Q: What does DFT (r2SCAN) give for AlZn2MgLa4 [R-3m, No. 166]?
A: The resistivity–mean free path product along the worst axis is 19.5 ×10⁻¹⁶ Ω m².

Task: estimate the DFT (r2SCAN) result for Ag2Pt [P-3m1, No. 164].
Answer: resistivity–mean free path product along the worst axis 15.5 ×10⁻¹⁶ Ω m²